Computed values

Q: What does rVV10 give for neutral Hᵢ in V₃C₂ (space group #167) (supercell of 40 atoms)?
A: The density of states N(E) averaged over approximately E_F ± 0.4 eV is 0.572 states/eV per atom.

Q: What does hybrid DFT (HSE06) give for Ge_Al in AgAl (space group #227) (substituted fraction x = 1/16)?
A: The density of states N(E) averaged over approximately E_F ± 0.4 eV is 0.303 states/eV per atom.

Task: estimate the hybrid DFT (HSE06) result for PuZn₂ (space group #227).
Answer: density of states N(E) averaged over approximately E_F ± 0.4 eV 0.901 states/eV per atom, near-E_F spin polarization 44.63 % and highest spin moment of any atom 5.143 μB

Task: estimate the DFT (r2SCAN) result for Mn substituting for Co (site 1 of 2) in Ru7Co3 (space group P-6m2) (11.1% Mn).
Answer: density of states N(E) averaged over approximately E_F ± 0.4 eV 0.867 states/eV per atom, near-E_F spin polarization -10.71 %, total magnetic moment per cell 14.98 μB and highest spin moment of any atom 3.388 μB

Q: What does r²SCAN+SOC give for neutral Bi_Pd (site 7 of 7) in Pd₁₄CuBi (space group #38) (supercell of 32 atoms)?
A: The density of states N(E) averaged over approximately E_F ± 0.4 eV is 1.109 states/eV per atom.

Q: What does BLYP give for neutral Vac_Mg (site 3 of 3) in Mg₆VFeO₈ (space group #123) (supercell of 32 atoms)?
A: The density of states N(E) averaged over approximately E_F ± 0.4 eV is 0.367 states/eV per atom, the near-E_F spin polarization is 5.14 %, the total magnetic moment per cell is 12.1 μB and the highest spin moment of any atom is 3.487 μB.

Q: What does r²SCAN+rVV10 give for Mg_Ca in CaYS₂ (space group #166) (substituted fraction x = 1/7)?
A: The density of states N(E) averaged over approximately E_F ± 0.4 eV is 0.333 states/eV per atom.

Task: estimate the DFT (r2SCAN) result for Al_Co (site 3 of 4) in Fe₆Co₄PtNi (space group #99) (dopant: Al, 25%).
Answer: density of states N(E) averaged over approximately E_F ± 0.4 eV 0.603 states/eV per atom, near-E_F spin polarization -52.67 %, total magnetic moment per cell 23.67 μB and highest spin moment of any atom 3.236 μB

Task: estimate the DFT (r2SCAN) result for Sn_Co in Ta₂Co (space group #140) (substituted fraction x = 1/8).
Answer: density of states N(E) averaged over approximately E_F ± 0.4 eV 0.879 states/eV per atom

Q: What does DFT (r2SCAN) give for neutral V_Ir (5-fold site) in La₂Ir₃AgGa₄ (space group #115) (supercell of 30 atoms)?
A: The density of states N(E) averaged over approximately E_F ± 0.4 eV is 0.631 states/eV per atom.

Task: estimate the r²SCAN+SOC result for SrW₄O₁₂ (space group #229).
Answer: density of states N(E) averaged over approximately E_F ± 0.4 eV 0.143 states/eV per atom

Task: estimate the GAM result for a neutral Rh vacancy in HfRhSi (space group Pnma) (24-atom cell).
Answer: density of states N(E) averaged over approximately E_F ± 0.4 eV 0.656 states/eV per atom

Q: What does HISS give for LaRhGa₄SiGe (space group #99)?
A: The density of states N(E) averaged over approximately E_F ± 0.4 eV is 0.249 states/eV per atom, the G_VRH is 38.63 GPa, the Young's modulus E in the Hill approximation is 103.0 GPa, the highest zone-center phonon frequency of the computed cell is 393.7 1/cm, the Poisson's ratio from the Hill-averaged bulk and shear moduli is 0.333 and the polycrystalline longitudinal elastic wave velocity v_l is 4.692 km/s.

Task: estimate the r²SCAN+SOC result for Se_S in WC-type HfS (substituted fraction x = 1/18).
Answer: density of states N(E) averaged over approximately E_F ± 0.4 eV 0.095 states/eV per atom

Q: What does hybrid DFT (HSE06) give for Co_Rh in fcc Rh (substituted fraction x = 1/27)?
A: The density of states N(E) averaged over approximately E_F ± 0.4 eV is 0.901 states/eV per atom, the near-E_F spin polarization is 5.88 %, the total magnetic moment per cell is 6.668 μB and the highest spin moment of any atom is 2.483 μB.

Task: estimate the DFT (PBEsol) result for Ta2CoSi2 (space group Immm) (remark: doubtful: it relaxed to a cell whose proportions differ from the given one's by over 8%).
Answer: density of states N(E) averaged over approximately E_F ± 0.4 eV 0.568 states/eV per atom, G_VRH 142.3 GPa, Young's modulus E in the Hill approximation 356.0 GPa, Poisson's ratio from the Hill-averaged bulk and shear moduli 0.251, polycrystalline longitudinal elastic wave velocity v_l 6.088 km/s and isotropic aggregate V_S 3.511 km/s

Q: What does r²SCAN+rVV10 give for neutral Hᵢ in Ni₆In₂N (space group #123) (supercell of 36 atoms)?
A: The density of states N(E) averaged over approximately E_F ± 0.4 eV is 0.662 states/eV per atom.

Q: What does AM05 give for P_C (next to 3 V and 3 Zr) in Zr₃VIn₂C₂ (space group #156) (substituted fraction x = 1/8)?
A: The density of states N(E) averaged over approximately E_F ± 0.4 eV is 0.493 states/eV per atom, the near-E_F spin polarization is 0.00 %, the total magnetic moment per cell is 1.574 μB and the highest spin moment of any atom is 0.923 μB.

Q: What does optB88-vdW give for neutral V_Cu in NiCu₂Al₄ (space group #139) (supercell of 28 atoms)?
A: The density of states N(E) averaged over approximately E_F ± 0.4 eV is 0.268 states/eV per atom.

Task: estimate the HISS result for a neutral N vacancy in Zr3N (space group R-3c) (32-atom cell).
Answer: density of states N(E) averaged over approximately E_F ± 0.4 eV 0.522 states/eV per atom

Task: estimate the OFR2 result for neutral V_As (site 3 of 3) in Ca₂Pt₃CuAs₄ (space group #115) (supercell of 30 atoms).
Answer: density of states N(E) averaged over approximately E_F ± 0.4 eV 0.434 states/eV per atom

Q: What does r²SCAN+rVV10 give for neutral Zr_Se (next to 3 Li and 3 Mn) in LiZrMn₂Se₆ (space group #164) (supercell of 30 atoms)?
A: The density of states N(E) averaged over approximately E_F ± 0.4 eV is 0.348 states/eV per atom, the near-E_F spin polarization is 53.03 %, the total magnetic moment per cell is 21.16 μB and the highest spin moment of any atom is 3.847 μB.

Task: estimate the DFT (PBEsol) result for Cu2Bi5O12 (space group C2/m).
Answer: density of states N(E) averaged over approximately E_F ± 0.4 eV 0.540 states/eV per atom, near-E_F spin polarization 3.13 % and highest spin moment of any atom 0.275 μB

Q: What does TM give for Sc4Ge3 (space group I-43d) (remark: doubtful: the average over energy may be far from the value at the Fermi level itself, and can even change the other way)?
A: The density of states N(E) averaged over approximately E_F ± 0.4 eV is 0.510 states/eV per atom.